Calculated properties

1. unsupported (111) nanosheet of 5 cation layers taken from the cubic P-43m polymorph of ZrO2, with 2 × (O replaced by 2 F) on each face per 45 Å² cell: r2SCAN+rVV10 (remark: not checked against measurements; the film left that phase as it relaxed, and what it became depends on the search) excess stress per face along the cell's 7.22 Å edge (positive if tensile) 2.18 N/m, excess stress per face perpendicular to the cell's 7.22 Å edge (positive if tensile) 1.83 N/m, magnitude of the shear excess stress per face along the cell's 7.22 Å edge 0.00 N/m